DFT results

When an O atom (bonded to 4 In; 3.83 Å from the defect) at an O vacancy holding one H (charge -1; as H on metal; the missing O was bonded to 4 In; nearest metals In at 1.7 Å, In at 1.9 Å, In at 2.6 Å, In at 2.6 Å and In at 4.0 Å) in amorphous In-Ga-Zn oxide (In:Ga:Zn = 10:1:1) is calculated with DFT-r2SCAN (remark: such values missed their lab check; a learned potential made the glass; it may ionize in a larger cell; metals trap two of the electrons, and in HSE06 such forms are almost never as stable as charge +1), the quadrupole coupling C_Q of ¹⁷O is -3.26 MHz and the field-gradient asymmetry η is 0.82.

We ran LAK on r2SCAN geometries on an O atom (bonded to 1 In and 2 Ga; 2.96 Å from the defect) at an O vacancy holding one H (charge +1; as H on metal; the missing O was bonded to 1 In and 2 Ga; nearest metals Ga at 1.8 Å, Ga at 2.0 Å, In at 2.6 Å, In at 3.3 Å and In at 3.3 Å) in amorphous In-Ga oxide (In:Ga = 2:1) (remark: such values missed their lab check; a learned potential made the glass) and found that its quadrupole coupling C_Q of ¹⁷O is 4.60 MHz.

When an O atom (bonded to 3 In and 1 Zn; 3.57 Å from the defect) at an O vacancy (charge +2; the missing O was bonded to 4 In; nearest metals In at 2.3 Å, In at 2.4 Å, In at 2.5 Å, In at 2.6 Å and Ga at 3.5 Å) in amorphous In-Ga-Zn oxide (In:Ga:Zn = 3:1:2) is calculated with LAK on r2SCAN geometries (remark: such values missed their lab check; a learned potential made the glass), the quadrupole coupling C_Q of ¹⁷O is -1.68 MHz.

When an O atom (bonded to 2 Ga and 1 Zn; 2.77 Å from the defect) at interstitial H (charge -1; as a hydroxyl; nearest metals Ga at 2.4 Å, Zn at 2.7 Å, Ga at 2.8 Å, Ga at 3.0 Å and Ga at 3.0 Å) in amorphous Ga-Zn mixed oxide with a molar Ga-to-Zn ratio of 2:1 is calculated with HSE06 on r2SCAN geometries (remark: such values missed their lab check; a learned potential made the glass; metals trap two of the electrons), the quadrupole coupling C_Q of ¹⁷O is 3.66 MHz.